First-principles data

Task: estimate the PBEsol + Boltzmann transport with a constant relaxation time result for Li3Pd (space group Fm-3m, No. 225) (geometry optimized at the r²SCAN level) (remark: the same calculation in r2SCAN missed its lab check on Hall coefficients for a constant mean free path).
Answer: ordinary low-field Hall coefficient RH at 295 K (negative for electrons) 0.461 ×10⁻¹⁰ m³/C

Task: estimate the HSE06 on r2SCAN geometries result for a Ga atom (bonded to 4 O; 3.62 Å from the defect) at an O vacancy (charge +2; the missing O was bonded to 1 Ga and 2 Zn; nearest metals Ga at 2.0 Å, Zn at 2.1 Å, Zn at 2.7 Å, Ga at 3.1 Å and Ga at 3.1 Å) in a-InGaZnO4 obtained at a quenching rate of 3 K ps⁻¹ (remark: such values missed their lab check; a learned potential made the glass; the structure isn't a minimum in HSE06; includes a lasting rearrangement of the glass).
Answer: nuclear quadrupole coupling constant C_Q of ⁷¹Ga -22.8 MHz

Task: estimate the r2SCAN+rVV10 result for a 2-atom Rh cluster on bare β-Mo2N(001) (non-reacted adsorption configuration) (remark: this method missed its lab check; rests on an intact structure that is metastable against reacting with the surface; the slab's magnetism may be an artefact).
Answer: energy of the heaped or upright form less the flat-lying form 2.15 eV

Q: What does transition-state theory on rev-vdW-DF2//r2SCAN+rVV10 (no better than guessing on published processes) give for the initial uptake of bis(ethylcyclopentadienyl)ruthenium after the inhibitor benzotriazole (100 Pa; a full layer wherever it stays) on uncovered TiN(100) vs. amorphous Si3N4 functionalized with NH2 at 4.3/nm² and NH at 4.3/nm² (p_precursor = 10 Pa) (remark: this method missed its lab check on sticking probabilities; first steps on ideal surfaces, not a film's selectivity; one patch of a glass that a learned potential made; the slab has a lower form; this approach missed its lab check on selectivity; uptake on Si3N4 may be too low; uptake on TiN(100) may be too low)?
A: The log₁₀ of the uptake-rate ratio of TiN(100) to Si3N4 at 150 °C is 16.3, the log₁₀ of the uptake-rate ratio of TiN(100) to Si3N4 at 250 °C is 13.3 and the log₁₀ of the uptake-rate ratio of TiN(100) to Si3N4 at 350 °C is 11.2.

Task: estimate the r2SCAN+rVV10 result for the reaction SiMe2(NMe2)2 → SiMe2(NMe2)* + NMe2* (dissociative adsorption) on bare monoclinic HfO2(-111) (periodic surface cell, 1.31 nm²) (remark: the saddle may be that of another motion).
Answer: transition-state interatomic distance of the Si–O bond made in the reaction 1.81 Å, transition-state interatomic distance of the N–Hf bond made in the reaction 2.27 Å, R(Si-N) in the transition-state geometry, bond broken 1.99 Å and lower bound on the imaginary frequency of the transition state 57 cm-1

Task: estimate the B3LYP-D4/C-PCM result for the first transition state in the aqueous cleavage of the Si-Si bond of Si(SiH3)3-SiH3 (a cluster model of silicon) by HF (3 further explicit waters, etchant at 1 mol/L, associative path; at this point: Si-F forms).
Answer: Si–Si_LG distance (LG: leaving group) 2.334 Å, magnitude of the imaginary frequency ν‡ 70 cm-1, incipient Si–F bond length 2.205 Å and angle between the incoming and leaving groups at the reaction center 77 deg

Q: What does PBEsol + Boltzmann transport give for orthorhombic PdSi (remark: the same calculation in r2SCAN missed its lab check)?
A: The ρa(673 K), phonon-limited is 28.6 μΩ-cm, the phonon-limited electrical resistivity along b at 673 K is 38.4 μΩ-cm, the electron-phonon resistivity at 673 K along [001] is 36.8 μΩ-cm and the directionally averaged electron-phonon resistivity at 673 K is 34.0 μΩ-cm.

Task: estimate the optB88-vdW//rev-vdW-DF2 result for NH3(ads) → NH2(ads) + H(ads) on acetylacetonate-covered Ru(0001) (1.9 ligands/nm²) (1.59 nm² cell, acac: acetylacetonate) (remark: the same calculation in rev-vdW-DF2 missed its lab check on clean surfaces' barriers; the barrier may be too high, as the path starts above the reactants' lowest state; the clean surface's cell may differ in width).
Answer: transition-state destabilisation relative to the clean surface, both energies referenced to the gas (positive = less stable) 0.08 eV